DFT results

1. Sc2MgO4 in Imma, #74: HSE V/N 12 Å^3/atom
2. AlYTe2 in Pm, #6: PET-MAD-S 1.6 (machine-learned potential) incompressibility 52 GPa
3. Sn2ZrGeO8 in I-4, #82: HSE (remark: doubtful: two programs disagree under PBEsol) c-axis length 10.51 angstrom
4. SnGaCa2Ba2 in P-1, #2: r²SCAN density of states within about 0.4 eV of the Fermi energy 0.717 states/eV per atom, highest Gamma-point phonon wavenumber of the calculated cell 170.2 cm-1, mixing energy relative to BaCaGa and BaCaSn in the C2/m structure -5.206 meV/atom
5. Mg2STe in P3m1: WC V/N 27 Å^3/atom
6. Au2NaCs3AsP in Pm, #6: PET-MAD-S 1.6 (machine-learned potential) lowest zone-centre optic mode frequency (negative when imaginary) 10.77 cm-1
7. ZnFeRuY2 in Imm2, #44: PET-OMat-S (machine-learned potential) V/N 19 Å^3/atom
8. Cd2MgSeSTe in Cm, #8: r2SCAN+SOC hole eff. mass (directional harmonic avg.) 0.351 mₑ
9. Ta2TiC3 in C2/m, #12: PET-OMAD-S (machine-learned potential) V/N 11 Å^3/atom
10. Al4GaP2As3 in I-4m2, #119, uniaxial strain ∥ [110]: -0.75%: r²SCAN cell parameter a 3.944 angstrom, c-axis length 28.03 angstrom, density ρ 3.536 g/cm³, mean nearest-neighbor separation 2.414 angstrom, shortest Ga–X distance (X in the first shell) 2.388 angstrom, maximum first-shell bond length around gallium 2.388 angstrom
11. BeZnGe2As4 in I-4, -1% uniaxial strain along [110]: HSE theoretical lowest direct band-gap energy E_dir 1.533 eV, strain energy E_s 0.866 meV/atom, tension-positive uniaxial stress -1.315 GPa
12. β-PtO2 in Pnnm, #58, uniaxial strain ∥ [001]: -1.5%: SG4 (remark: without LO-TO splitting) highest Γ-point phonon frequency 710 cm-1; vs observed: unstrained PtO2 (α, P-3m1): highest zone-centre phonon 560 cm⁻¹ (Eg, highest of Raman-active modes only, Raman scattering)